Q: What does DFT (r2SCAN) give for La2CrRuO6 (space group #14)?
A: The volume per atom is 12.2 Å3/atom.

Task: estimate the DFT (r2SCAN) result for MnTcO4 (space group Pnc2).
Answer: formation enthalpy -1.81 eV per atom

In experiments on GdS (Fm-3m), the formation enthalpy is -440 kJ/mol (298 K, solution calorimetry).
Task: estimate the DFT (r2SCAN) result for GdS (space group #225).
Answer: formation enthalpy -2.27 eV per atom

In the lab, NiPdF6 (R-3) shows a Curie temperature of 6 K.
Q: What does r2SCAN+U fit to orders, Monte Carlo give for NiPdF6 (space group #148)?
A: The Curie temperature from energy mapping is 12 K.

Q: What does r2SCAN+U give for Zn3FeScO6 (space group #160)?
A: The density ρ is 5.10 g/cm3 and the formation energy with respect to competing phases is 21 meV per atom.

Task: estimate the DFT (r2SCAN) result for Ag3VO4 (space group #160).
Answer: density ρ 6.17 g/cm3 and atomisation energy per atom 4.31 eV per atom

Q: What does r2SCAN+rVV10 give for Tl2Hg3Ge2Se8 (space group #16)?
A: The volume per atom is 28.0 Å3/atom.

Task: estimate the DFT (r2SCAN) result for GdIr3Be2 (space group #191).
Answer: bulk modulus B 193 GPa

Task: estimate the r2SCAN+rVV10 result for SrZn2As2 (space group #164).
Answer: calculated energy band gap 0.74 eV

Task: estimate the DFT (r2SCAN) result for ScZrSiP (space group #63).
Answer: formation enthalpy -1.27 eV per atom

Q: What does the learned potential PET-MAD, at its own relaxed structure and not DFT's give for NaBaRuH7 (space group #113)?
A: The V (MLIP-relaxed) is 12.25 Å3/atom, the E_form (relaxed and evaluated with an ML potential) is -0.436 eV per atom and the MLIP E_hull (MLIP-relaxed structure) is -6 meV per atom.

Q: What does DFT-PBE give for RbCuTe (space group #194)?
A: The formation enthalpy is -0.58 eV per atom.

Task: estimate the r2SCAN+rVV10 result for Fr2PdBr2Cl2 (space group I4/mmm).
Answer: volume per atom 33.2 Å3/atom

Task: estimate the DFT (r2SCAN) result for LiLa(SO4)2 (space group #164).
Answer: net magnetization 0.00 μB/atom

Task: estimate the DFT (r2SCAN) result for FeTiF6 (space group #148).
Answer: volume per atom 13.7 Å3/atom

Task: estimate the the Hubbard-I limit (on PBEsol, with multiplets scaled as the lanthanides' are) result for Am2Mo3Si4 (space group #14).
Answer: f-ion valence in the Hubbard-I approximation 3 and Hubbard-I charge-transfer energy ΔCT (filled bands → f shell) 2.2 eV

Q: What does DFT (r2SCAN) give for LiLa2RuO6 (space group P42/n)?
A: The density ρ is 6.64 g/cm3, the formation energy with respect to competing phases is 14 meV per atom and the atomisation energy per atom is 5.98 eV per atom.

Task: estimate the hybrid DFT (HSE06) result for K3OF (space group #161).
Answer: calculated smallest valence-to-conduction band separation at the same k-point 2.52 eV

Task: estimate the hybrid DFT (HSE06) result for cubic perovskite CsCaF3 (space group #221).
Answer: calculated energy band gap 9.25 eV

Task: estimate the DFT (r2SCAN) result for Li2BiInF6 (space group C2221).
Answer: calculated energy band gap 0.00 eV

Task: estimate the r2SCAN, for the best-conducting or the mean polarisation result for PdAs2 (space group #58) (wavelength: 633, thickness: 10).
Answer: lowest plasmon energy (best-conducting or mean polarization) 19.80 eV

Q: What does DFT-PBE give for LiCo2SnO6 (space group #12)?
A: The formation enthalpy is -1.27 eV per atom.

Task: estimate the DFT (r2SCAN) result for LiCa2H4 (space group #139).
Answer: formation enthalpy -0.47 eV per atom

Q: What does DFT-PBE give for Ta3Ir5 (space group Cmmm)?
A: The density ρ is 19.88 g/cm3, the formation energy with respect to competing phases is 41 meV per atom, the atomisation energy per atom is 8.23 eV per atom and the N(EF) is 0.85 per eV per atom.